1. wolframite-type nickel molybdate, Cu substitutional on Ni (CuNi), 1 of 4 replaced: TASK (remark: not the ground state) total magnetic moment per cell 6.998 Bohr magnetons, maximum spin magnetic moment on a single atom 1.674 Bohr magnetons